DFT results

Formula; Functional; Result
MoO2(CH3)Cl* on Mo(321); rev-vdW-DF2; "net Bader charge on the adsorbate -2.22 e; work function change on adsorption (one adsorbate per 1.11 nm²) -0.05 eV; highest harmonic wavenumber of the adsorbate 2971 cm-1"
CH3C(CH)CH3* on Ru(0001); rev-vdW-DF2; "net Bader charge on the adsorbate -0.42 e; work function change on adsorption (one adsorbate per 1.02 nm²) -0.68 eV; highest harmonic wavenumber of the adsorbate 2993 cm-1"